Simulation summary

Q: What does LAK with a full core hole on r²SCAN geometries give for an O atom (neighbours Ga at 1.87 Å (which has 4 O), Ga at 1.91 Å (5 O), In at 2.14 Å (4 O); 3.65 Å from the defect) at an O vacancy (charge 0; the missing O was bonded to 2 In and 2 Zn; nearest metals In at 2.1 Å, In at 2.1 Å, Zn at 2.5 Å, Zn at 2.6 Å and Ga at 3.7 Å) in amorphous InGaZnO4 of low density (5.24 g/cm³) (1 eV broadening, energy scale calibrated to ZnO's measured peak) (remark: not checked against measurements; a learned potential made the glass; includes a lasting rearrangement of the glass)?
A: The O K-edge absorption cross section at the 1st of 3 peaks is 0.94 Mb, the oxygen K-edge photoabsorption cross section at peak 2 of 3 is 1.19 Mb and the σ_abs at the 3rd of 3 O K-edge peaks is 0.67 Mb.